[HSE06] Hg4SSe7Zn4 (P1): volume = 25.7 Å³/atom
[r2SCAN+SOC] BaPtSi3 (I4mm): volume = 19.7 Å³/atom
[MACE-MPA-0 (machine-learned potential)] Ag3Si (Cmmm): volume = 17.2 Å³/atom
[r2SCAN+D3(BJ)] AsAt3 (R-3), pressurized to 1.5 GPa: volume = 37.0 Å³/atom
[MACE-MPA-0 (machine-learned potential)] AlSr (Pm-3m): volume = 30.4 Å³/atom
[PET-OMAD-S (machine-learned potential)] Pd2Si4TiZr (P4mm): volume = 15.1 Å³/atom
[PET-OMat-S (machine-learned potential)] Al4YZn (P-3m1): volume = 19.1 Å³/atom
[HISS] As5BGa2In2 (I-4m2), under uniaxial strain of +1.5% in the [110] direction: volume = 22.6 Å³/atom